{"compound": "rhombohedral Ag₆Br₁₂Th", "space_group": "R-3, rhombohedral", "method": "r2SCAN+rVV10", "formation energy [eV/atom]": -0.75}
{"compound": "orthorhombic K₂IrCl₅·H₂O", "space_group": "Pnma, orthorhombic", "method": "r2SCAN meta-GGA", "modulus of rigidity [GPa]": 8.5, "elastic modulus [GPa]": 21.9, "lateral contraction ratio ν": 0.30, "density ρ [g/cm^3]": 3.31, "bulk modulus (K) [GPa]": 17.5, "AU": 0.98}